SrMgSi$_3$ (space group I$\bar{4}$m2); PBEsol; density of electronic states g(E) within roughly 0.2 eV on either side of the Fermi level 0.298 states/eV per atom; orientationally averaged unscreened plasma frequency 4.727 eV; unscreened plasma energy in the basal plane 4.869 eV; Drude plasma energy ħω_p along the c axis 4.427 eV; product of resistivity and electron mean free path, averaged over directions 18.15 10⁻¹⁶ Ω m²; ρλ perpendicular to the c-axis 17.59 10⁻¹⁶ Ω m²
Y$_2$CoPtB (space group P4/mmm); r2SCAN; density of electronic states g(E) within roughly 0.2 eV on either side of the Fermi level 0.593 states/eV per atom
Rh2ZnIn (space group P4/mmm); PBEsol; density of electronic states g(E) within roughly 0.2 eV on either side of the Fermi level 0.324 states/eV per atom; mean carrier speed at the Fermi energy 6.064 10⁵ m/s; VRH shear modulus G 82.23 GPa; Young's modulus (Voigt–Reuss–Hill average) 215.3 GPa; elastic stiffness c11 261.4 GPa; elastic stiffness c12 148.0 GPa
ZrAgZn$_4$ (space group F$\bar{4}$3m); HSE06; density of electronic states g(E) within roughly 0.2 eV on either side of the Fermi level 0.498 states/eV per atom